Mn6N in P-31m, +0.8% biaxial strain in the (0001) plane by r²SCAN+rVV10 => density of states within about 0.2 eV of the Fermi level 1.012 states/eV per atom, energy relative to the unstrained cell 2.116 meV/atom, mean in-plane stress, positive in tension 4.161 GPa
In2PSb in I-42d by GGA-PBEsol => bulk modulus 53 GPa
In5N4 in R-3m by r²SCAN+D3(BJ) => formation energy 0.07 eV/atom
InCsSe in C2/m by GGA-PBEsol => hole mass (harmonic mean over directions) 0.937 m_e